Q: What does r2SCAN meta-GGA give for monoclinic Hg5S4Se [Cm]?
A: The lowest zone-center optical phonon frequency (negative if imaginary) is 18.38 cm-1.

Q: What does r2SCAN meta-GGA give for tetragonal Sc2ZrGaC [P4/mmm] (on the lattice of Sc2TiGaC)?
A: The average nearest-neighbour interatomic distance is 2.339 Å and the mean distance d_avg of the 2 nearest atoms from the Zr site is 2.104 Å.

Task: estimate the DFT (PBEsol) result for tetragonal LaRh2B2N [I4/mmm].
Answer: electrical resistivity at 300 K 10.2 uOhm cm

Task: estimate the optB88-vdW result for rhombohedral Pb2TeCl2 [R-3m].
Answer: electron effective mass m* 0.25 m_e

Task: estimate the evGW0@r2SCAN result for monoclinic SnGe2Br6 [C2/m].
Answer: calculated electronic band gap 3.17 eV

Task: estimate the PET-OMat-S (machine-learned potential) result for hexagonal MgNi2Cu3 [P6/mmm].
Answer: elastic stiffness constant C44 55.83 GPa, Hill-averaged Poisson ratio 0.283, longitudinal acoustic velocity (polycrystalline average) 5.415 km s⁻¹, transverse sound velocity v_t of the polycrystalline aggregate 2.980 km s⁻¹ and Θ_D (elastic) 416.8 K

Task: estimate the HSE06 hybrid DFT result for tetragonal YZn2Ga2 [I4/mmm].
Answer: N(E) within ~0.2 eV of E_F 0.175 states/eV per atom, shear modulus (VRH average) 47.66 GPa, isotropic Young's modulus in the Voigt–Reuss–Hill (VRH) scheme 119.2 GPa, elastic stiffness constant C11 135.4 GPa, elastic stiffness constant C12 36.90 GPa and elastic stiffness constant C13 58.92 GPa

Task: estimate the MACE-MPA-0 (machine-learned potential) result for tetragonal Zr4CoPd [P4/mmm].
Answer: elastic stiffness constant C44 52.24 GPa, Hill-averaged Poisson ratio 0.352, longitudinal acoustic velocity (polycrystalline average) 4.989 km s⁻¹, transverse sound velocity v_t of the polycrystalline aggregate 2.386 km s⁻¹ and Θ_D (elastic) 297.4 K

Q: What does DFT-LDA give for tetragonal MgZr2Ge [P4/mmm]?
A: The atomic volume is 18.6 Å3/atom.

Q: What does r2SCAN meta-GGA give for rhombohedral Ni4SeTe3 [R3m]?
A: The N(E) within ~0.2 eV of E_F is 0.887 states/eV per atom.

Q: What does r2SCAN meta-GGA give for hexagonal RbBrF2 [P63/mmc] (+0.75% shear strain between [0001] and [1-100])?
A: The average nearest-neighbour interatomic distance is 2.190 Å, the shortest Br nearest-neighbour distance is 1.977 Å and the maximum distance from Br to its first-shell neighbors is 1.977 Å.

Q: What does DFT (PBEsol) give for monoclinic LaCuSnS3 [P21/m]?
A: The atomic volume is 22.8 Å3/atom.